RPBE//rev-vdW-DF2 predicts that AlH3–N(CH3)3 bond cleavage in adsorbed AlH3(N(CH3)3) on Mo(110) precovered by 14.3 Al/nm², giving AlH3* + N(CH3)3* (supercell area of 1.12 nm²) (remark: the clean surface was searched harder than the layer) has a ΔETS relative to the clean surface (gas-phase reference for both) of 0.75 eV. rev-vdW-DF2 predicts that the reaction Ru(Me-amd)2(CO)2* → Ru(Me-amd)(CO)2* + Me-amd* on Ru(10-15) precovered with 1.8 Me-amd per nm² (1.69 nm² cell, Me-amd: N,N'-dimethylacetamidinate) (remark: this method missed its lab check on clean surfaces' barriers; the barrier may be far too high, as the path may not begin at the reactant's lowest pose; it binds differently on the clean surface) has a ΔETS relative to the clean surface (gas-phase reference for both) of 1.88 eV.